## gas-phase reaction Ru(cyclo[CHCHCHCHN])(EtCp) + SiH(NH2)3 → RuH(EtCp) + Si(NH2)3(cyclo[NCHCHCHCH]), second reactant: a molecular model of a hydride on nitride; surface modeled: silicon nitride
transition-state theory with Eckart tunneling on PBE0-D3(BJ)//ωB97X-D3(BJ) results
remark: not checked against measurements; in ωB97M-V at 300 °C it's limited by the products' separation, so only an upper bound; another of the model's groups binds in the highest saddle, which may lie too low
log10 of the rate constant in cm³ molecule⁻¹ s⁻¹ (100 °C, high-pressure limit): -34.7
log10 of the rate constant in cm³ molecule⁻¹ s⁻¹ (200 °C, high-pressure limit): -29.1
log10 of the rate constant in cm³ molecule⁻¹ s⁻¹ (300 °C, high-pressure limit): -25.4
log10 of the rate constant in cm³ molecule⁻¹ s⁻¹ (400 °C, high-pressure limit): -22.8

## gas-phase oxidative addition of H₂ to PtCl₂(CO)₂ to form PtH₂Cl₂(CO)₂
transition-state theory with Eckart tunneling on ωB97M-V//ωB97X-D3(BJ) results
remark: this method missed its lab check on rates; may be far slower at low pressure
log10 of the rate constant in cm³ molecule⁻¹ s⁻¹ (100 °C, high-pressure limit): -28.6
log10 of the rate constant in cm³ molecule⁻¹ s⁻¹ (200 °C, high-pressure limit): -25.0
log10 of the rate constant in cm³ molecule⁻¹ s⁻¹ (300 °C, high-pressure limit): -22.7
log10 of the rate constant in cm³ molecule⁻¹ s⁻¹ (400 °C, high-pressure limit): -21.0

## gas-phase reaction SiH₄ + HI → SiH₃I + H₂
transition-state theory with Eckart tunneling on CCSD(T)//ωB97X-D3(BJ) results
remark: the same calculation in ωB97M-V missed its lab check on rates; its basis overbinds saddles with such heavy atoms, so the barrier is probably too low
log10 of the rate constant in cm³ molecule⁻¹ s⁻¹ (100 °C, high-pressure limit): -35.2
log10 of the rate constant in cm³ molecule⁻¹ s⁻¹ (200 °C, high-pressure limit): -30.2
log10 of the rate constant in cm³ molecule⁻¹ s⁻¹ (300 °C, high-pressure limit): -26.9
log10 of the rate constant in cm³ molecule⁻¹ s⁻¹ (400 °C, high-pressure limit): -24.6

## the gas-phase silylation TiBr4 + SiH4 → Ti(SiH3)Br3 + HBr
transition-state theory with Eckart tunneling on r2SCAN-D4//ωB97X-D3(BJ) results
remark: not checked against measurements
log10 of the rate constant in cm³ molecule⁻¹ s⁻¹ (100 °C, high-pressure limit): -38.8
log10 of the rate constant in cm³ molecule⁻¹ s⁻¹ (200 °C, high-pressure limit): -33.1
log10 of the rate constant in cm³ molecule⁻¹ s⁻¹ (300 °C, high-pressure limit): -29.4
log10 of the rate constant in cm³ molecule⁻¹ s⁻¹ (400 °C, high-pressure limit): -26.7

## gas-phase abstraction from SiHCl₃ by SiH₃ to form SiHCl₂ and SiH₃Cl
transition-state theory with Eckart tunneling on CCSD(T)//ωB97X-D3(BJ) results
remark: this method's rates of abstraction were about tenfold off measurements
log10 of the rate constant in cm³ molecule⁻¹ s⁻¹ (100 °C, high-pressure limit): -26.1
log10 of the rate constant in cm³ molecule⁻¹ s⁻¹ (200 °C, high-pressure limit): -23.4
log10 of the rate constant in cm³ molecule⁻¹ s⁻¹ (300 °C, high-pressure limit): -21.6
log10 of the rate constant in cm³ molecule⁻¹ s⁻¹ (400 °C, high-pressure limit): -20.3

## gas-phase reaction MoOF4 + B(OH)(OSiH3)2 → MoO(OB(OSiH3)2)F3 + HF, second reactant: a molecular model of boron's hydroxyl; surface modeled: silica
transition-state theory with Eckart tunneling on PBE0-D3(BJ)//ωB97X-D3(BJ) results
remark: not checked against measurements
log10 of the rate constant in cm³ molecule⁻¹ s⁻¹ (100 °C, high-pressure limit): -18.8
log10 of the rate constant in cm³ molecule⁻¹ s⁻¹ (200 °C, high-pressure limit): -18.0
log10 of the rate constant in cm³ molecule⁻¹ s⁻¹ (300 °C, high-pressure limit): -17.5
log10 of the rate constant in cm³ molecule⁻¹ s⁻¹ (400 °C, high-pressure limit): -17.1

## gas-phase reaction CH3CH2OH + cyclo[OSiH2OSiH2OSiH2OSiH2] → CH3CH2OSiH2OSiH2OSiH2OSiH2OH, second reactant: a molecular model of a siloxane ring of four Si; surface modeled: silica
transition-state theory with Eckart tunneling on r2SCAN-D4//ωB97X-D3(BJ) results
remark: not checked against measurements
log10 of the rate constant in cm³ molecule⁻¹ s⁻¹ (100 °C, high-pressure limit): -26.7
log10 of the rate constant in cm³ molecule⁻¹ s⁻¹ (200 °C, high-pressure limit): -24.3
log10 of the rate constant in cm³ molecule⁻¹ s⁻¹ (300 °C, high-pressure limit): -22.6
log10 of the rate constant in cm³ molecule⁻¹ s⁻¹ (400 °C, high-pressure limit): -21.5

## the gas-phase oxidative addition MoCp(CO)(NO) + HCl → MoHCpCl(CO)(NO)
transition-state theory with Eckart tunneling on r2SCAN-D4//ωB97X-D3(BJ) (ωB97X-V for some structures) results
remark: the same calculation in ωB97M-V missed its lab check on rates; in ωB97M-V at 300 °C it's limited by collisions, so only an upper bound; overstated, as the saddle lies below the reactants; may be far slower at low pressure
log10 of the rate constant in cm³ molecule⁻¹ s⁻¹ (100 °C, high-pressure limit): -9.4
log10 of the rate constant in cm³ molecule⁻¹ s⁻¹ (200 °C, high-pressure limit): -9.4
log10 of the rate constant in cm³ molecule⁻¹ s⁻¹ (300 °C, high-pressure limit): -9.3
log10 of the rate constant in cm³ molecule⁻¹ s⁻¹ (400 °C, high-pressure limit): -9.3

## the gas-phase silylation Si(CH3)3(N(CH3)2) + SiH4 → CH3N(CH3)Si(CH3)2SiH3 + CH4
transition-state theory with Eckart tunneling on r2SCAN-D4//ωB97X-D3(BJ) results
remark: not checked against measurements
log10 of the rate constant in cm³ molecule⁻¹ s⁻¹ (100 °C, high-pressure limit): -53.3
log10 of the rate constant in cm³ molecule⁻¹ s⁻¹ (200 °C, high-pressure limit): -45.0
log10 of the rate constant in cm³ molecule⁻¹ s⁻¹ (300 °C, high-pressure limit): -39.5
log10 of the rate constant in cm³ molecule⁻¹ s⁻¹ (400 °C, high-pressure limit): -35.6

## gas-phase reaction Si(CH3)2(N(CH3)2)2 + B(OH)(OSiH3)2 → Si(CH3)2(N(CH3)2)(OB(OSiH3)2) + HN(CH3)2, second reactant: a molecular model of boron's hydroxyl; surface modeled: silica
transition-state theory with Eckart tunneling on r2SCAN-D4//ωB97X-D3(BJ) results
remark: not checked against measurements; part of the path wasn't followed, so the barrier may be higher
log10 of the rate constant in cm³ molecule⁻¹ s⁻¹ (100 °C, high-pressure limit): -22.8
log10 of the rate constant in cm³ molecule⁻¹ s⁻¹ (200 °C, high-pressure limit): -21.5
log10 of the rate constant in cm³ molecule⁻¹ s⁻¹ (300 °C, high-pressure limit): -20.6
log10 of the rate constant in cm³ molecule⁻¹ s⁻¹ (400 °C, high-pressure limit): -20.0

## gas-phase addition pathway from MoOCl₄ + HCl to Mo(OH)Cl₅
transition-state theory with Eckart tunneling on PBE0-D3(BJ)//ωB97X-D3(BJ) results
remark: not checked against measurements; may be far slower at low pressure
log10 of the rate constant in cm³ molecule⁻¹ s⁻¹ (100 °C, high-pressure limit): -26.8
log10 of the rate constant in cm³ molecule⁻¹ s⁻¹ (200 °C, high-pressure limit): -24.0
log10 of the rate constant in cm³ molecule⁻¹ s⁻¹ (300 °C, high-pressure limit): -22.1
log10 of the rate constant in cm³ molecule⁻¹ s⁻¹ (400 °C, high-pressure limit): -20.7

## the gas-phase reaction MoO2Br2 + cyclo[OSiH2OSiH2OSiH2OSiH2] → MoO2(OSiH2OSiH2OSiH2OSiH2Br)Br, second reactant: a molecular model of a siloxane ring of four Si; surface modeled: silica
transition-state theory with Eckart tunneling on PBE0-D3(BJ)//ωB97X-D3(BJ) results
remark: not checked against measurements
log10 of the rate constant in cm³ molecule⁻¹ s⁻¹ (100 °C, high-pressure limit): -29.0
log10 of the rate constant in cm³ molecule⁻¹ s⁻¹ (200 °C, high-pressure limit): -26.3
log10 of the rate constant in cm³ molecule⁻¹ s⁻¹ (300 °C, high-pressure limit): -24.5
log10 of the rate constant in cm³ molecule⁻¹ s⁻¹ (400 °C, high-pressure limit): -23.2

## gas-phase reaction CoCp(CO) + C6H5OH → CoH(OC6H5)Cp(CO), second reactant: a molecular model of a phenolic hydroxyl; surface modeled: an oxidised carbon mask, or a resist
transition-state theory with Eckart tunneling on ωB97M-V//ωB97X-D3(BJ) results
remark: not checked against measurements; needs a change of spin, so may be far slower
log10 of the rate constant in cm³ molecule⁻¹ s⁻¹ (100 °C, singlet path, high-pressure limit): -29.4
log10 of the rate constant in cm³ molecule⁻¹ s⁻¹ (200 °C, singlet path, high-pressure limit): -26.7
log10 of the rate constant in cm³ molecule⁻¹ s⁻¹ (300 °C, singlet path, high-pressure limit): -24.9
log10 of the rate constant in cm³ molecule⁻¹ s⁻¹ (400 °C, singlet path, high-pressure limit): -23.7

## the gas-phase ligand exchange HfCl4 + Al(C2H5)3 → Hf(C2H5)Cl3 + Al(C2H5)2Cl
transition-state theory with Eckart tunneling on PBE0-D3(BJ)//ωB97X-D3(BJ) results
remark: not checked against measurements; a lower saddle may exist; overstated, as the saddle lies below the reactants
log10 of the rate constant in cm³ molecule⁻¹ s⁻¹ (100 °C, high-pressure limit): -13.5
log10 of the rate constant in cm³ molecule⁻¹ s⁻¹ (200 °C, high-pressure limit): -13.9
log10 of the rate constant in cm³ molecule⁻¹ s⁻¹ (300 °C, high-pressure limit): -14.1
log10 of the rate constant in cm³ molecule⁻¹ s⁻¹ (400 °C, high-pressure limit): -14.2

## the gas-phase protolysis RhH(CO)4 + HI → RhI(CO)4 + H2
transition-state theory with Eckart tunneling on PBE0-D3(BJ)//ωB97X-D3(BJ) results
remark: the same calculation in ωB97M-V missed its lab check on rates
log10 of the rate constant in cm³ molecule⁻¹ s⁻¹ (100 °C, high-pressure limit): -26.9
log10 of the rate constant in cm³ molecule⁻¹ s⁻¹ (200 °C, high-pressure limit): -23.9
log10 of the rate constant in cm³ molecule⁻¹ s⁻¹ (300 °C, high-pressure limit): -21.9
log10 of the rate constant in cm³ molecule⁻¹ s⁻¹ (400 °C, high-pressure limit): -20.5

## the gas-phase reaction Ru(C2H5)Cp(CO) + cyclo[NHSiH2NHSiH2] → RuH(cyclo[NSiH2NHSiH2])(C2H5)Cp(CO), second reactant: a molecular model of a silazane ring of two Si; surface modeled: silicon nitride
transition-state theory with Eckart tunneling on r2SCAN-D4//ωB97X-D3(BJ) results
remark: not checked against measurements; a structure keeps a stray imaginary mode
log10 of the rate constant in cm³ molecule⁻¹ s⁻¹ (100 °C, high-pressure limit): -23.1
log10 of the rate constant in cm³ molecule⁻¹ s⁻¹ (200 °C, high-pressure limit): -21.5
log10 of the rate constant in cm³ molecule⁻¹ s⁻¹ (300 °C, high-pressure limit): -20.4
log10 of the rate constant in cm³ molecule⁻¹ s⁻¹ (400 °C, high-pressure limit): -19.6